First-principles data

Compound, Space group, Case, Theory, Remark, Result
CSi3, R3m, "(11-20) surface, 6.8 Å film", r2SCAN meta-GGA, -, surface energy 1.08 J/m2
Si₃Ge₂Sn, Cm, -, r2SCAN meta-GGA, -, mean distance from Ge to its 4 nearest neighbours 2.453 Å
GaInO₃, R3̄, -, GGA-PBEsol, -, mean electronic relative permittivity 4.777; long-wavelength refractive index (mean over directions) 2.186
elpasolite Rb₂KCrF₆, -, -, PBEsol+U, -, magnetic moment 0.30 μB/atom
SbNiO₃, R3, "neutral point defect V(Sb) (site 1 of 2), supercell size: 40 atoms", r2SCAN meta-GGA, -, theoretical widest gap near the Fermi level 1.314 eV; theoretical gap between filled and empty levels 0.000 eV
ZrNi4Sn, F-43m, -, r2SCAN meta-GGA, -, lattice constant a 6.869 Å
KCaCO3F, P-6m2, "Ba substituting for K, 1 in 4", GGA-PBE, -, lattice constant a 5.188 Å; lattice constant c 4.561 Å; mean distance from the doped site to its 9 nearest neighbours 2.781 Å; change in volume per atom 2.325 %
CaMg₃H₈, Immm, "point defect Ga(Mg) (site 1 of 2), on 1 of 6 sublattice sites", r2SCAN meta-GGA, doubtful, substitution energy 2.49 eV
Pt₄Si₃Ge, Pm, -, GGA-PBE, -, density of states within about 0.4 eV of the Fermi level 0.249 states/eV per atom
SiGe, Pmma, "neutral point defect Si(Ge), supercell of 32 atoms, under germanium-rich conditions", PW91, doubtful: it includes the strain energy of another functional's geometry, formation energy -0.08 eV
GaAl₅As₆, Pmm2, "point defect Sb(As) (site 2 of 4), on 1 of 12 sublattice sites", HSE06@PBE, -, theoretical widest gap near the Fermi level 1.795 eV; theoretical gap between filled and empty levels 1.795 eV
In5NP3As, Imm2, -, GGA-PBEsol, -, formation energy -0.08 eV/atom